[DFT-r2SCAN] IrCuCs2I6 (Fm-3m, cubic): density = 5.949 g/cm³, mean distance to the nearest neighbour = 3.002 Å, lattice constant a = 11.27 Å, mean distance from the I site to its 2 nearest neighbours = 2.818 Å
[DFT-r2SCAN] Co2Ag3Ti3 (R-3m, rhombohedral) (remark: doubtful: a missing or small moment may come from starting with too little spin, or none): density = 8.103 g/cm³, mean distance to the nearest neighbour = 2.764 Å, lattice constant a = 5.541 Å, lattice constant c = 13.53 Å, mean distance from the Co site to its 12 nearest neighbours = 2.767 Å
[DFT-HSE06] Ca2Sr2NaB3N6 (Fmmm, orthorhombic): density = 3.276 g/cm³, mean distance to the nearest neighbour = 1.783 Å, lattice constant a = 7.378 Å, lattice constant b = 10.12 Å, lattice constant c = 10.72 Å, mean distance from the Ca site to its 6 nearest neighbours = 2.585 Å
[r2SCAN+D3(BJ)] SiS2 (P6_3/mmc, hexagonal): density = 2.835 g/cm³, mean distance to the nearest neighbour = 2.352 Å, lattice constant a = 3.215 Å, lattice constant c = 12.06 Å, shortest distance from Si to another atom = 2.352 Å [measured: SiS2 (Ibam): density 2020 kg/m³ (298 K)]
[DFT-PBEsol] Cu2CaSiSe3Te (Amm2, orthorhombic), Cm ordering, 41% unlike pairs: density = 4.899 g/cm³, mean distance to the nearest neighbour = 2.405 Å, lattice constant a = 8.410 Å, lattice constant b = 8.905 Å, lattice constant c = 10.13 Å
[DFT-r2SCAN] ordered Mo0.5W0.5Cr5 (P-1, triclinic): density = 9.110 g/cm³, mean distance to the nearest neighbour = 2.469 Å, lattice constant a = 4.792 Å, lattice constant b = 5.799 Å, lattice constant c = 6.317 Å, mean distance from the Mo site to its 14 nearest neighbours = 2.695 Å
[DFT-r2SCAN] VN (I4/mmm, tetragonal): density = 6.233 g/cm³, mean distance to the nearest neighbour = 2.049 Å, lattice constant a = 2.906 Å, lattice constant c = 4.097 Å, mean distance from the V site to its 6 nearest neighbours = 2.053 Å [measured: VN (phase not stated): density 6.13 g/cm³ (cubic)]
[DFT-r2SCAN] Ag2NiCuAl6 (Amm2): density = 5.575 g/cm³, mean distance to the nearest neighbour = 2.611 Å, lattice constant a = 4.680 Å, lattice constant b = 4.700 Å, lattice constant c = 13.54 Å, mean distance from the Ag site to its 14 nearest neighbours = 2.893 Å
[DFT-r2SCAN] Fe2HfYCGe2 (Cm, monoclinic): density = 8.571 g/cm³, mean distance to the nearest neighbour = 2.128 Å, lattice constant a = 10.40 Å, lattice constant b = 3.811 Å, lattice constant c = 6.613 Å, β of the conventional cell = 127.5 °
[DFT-HSE06] TaGaO4 (Pnc2, orthorhombic): density = 8.174 g/cm³, mean distance to the nearest neighbour = 1.929 Å
[DFT-r2SCAN] CaIn3 (Pm-3m): density = 6.189 g/cm³, mean distance to the nearest neighbour = 3.316 Å, lattice constant a = 4.690 Å, mean distance from the In site to its 12 nearest neighbours = 3.316 Å
[DFT-r2SCAN] ordered CdSe0.375Te0.625 (P3m1, trigonal): density = 5.609 g/cm³, mean distance to the nearest neighbour = 2.737 Å, lattice constant a = 4.526 Å, lattice constant c = 29.61 Å, mean distance from the Cd site to its 4 nearest neighbours = 2.775 Å
[DFT-HSE06] SnMgKRbTe4 (P4_222, tetragonal): density = 4.658 g/cm³, mean distance to the nearest neighbour = 3.020 Å, lattice constant a = 8.771 Å, lattice constant c = 7.212 Å
[DFT-HSE06] V2TiSrO8 (P-3m1, trigonal), starting from the P-3 structure: density = 3.455 g/cm³, mean distance to the nearest neighbour = 1.786 Å, lattice constant a = 5.489 Å, lattice constant c = 6.730 Å, shortest distance from V to another atom = 1.625 Å
[DFT-r2SCAN] Li8Si (I4/mmm, tetragonal): density = 0.891 g/cm³
[DFT-r2SCAN] HfO2 (Pa-3, cubic): density = 10.32 g/cm³ [measured: HfO2 (tetragonal, P42/nmc): density 10010 kg/m³]